{"compound": "MnCo2In", "space_group": "Fm-3m", "system": "on the lattice of MnCo2Al", "method": "HSE06", "net moment [μB per atom]": 1.86}